With transition-state theory on optB88-vdW//r2SCAN+rVV10 (no better than guessing on published processes), we obtain for the initial uptake of tricarbonyl(cycloheptatriene)molybdenum after the inhibitor pyridine (100 Pa; a layer with a one-molecule gap in each cell wherever it stays) on clean Mo(110) vs. a-Si₃N₄ bearing 4.3 NH₂/nm² and 4.3 NH/nm² (precursor at 10 Pa) (remark: r2SCAN+rVV10 missed its lab check on sticking probabilities; first steps on ideal surfaces, not a film's selectivity; one patch of a glass that a learned potential made; the slab has a lower form; this approach missed its lab check on selectivity; uptake on Mo(110) is rough) a log10 of the ratio of the uptake rate on Mo(110) to that on Si₃N₄ at 150 °C of -3.8, a log10 of the ratio of the uptake rate on Mo(110) to that on Si₃N₄ at 250 °C of -3.4 and a log10 of the ratio of the uptake rate on Mo(110) to that on Si₃N₄ at 350 °C of -3.1.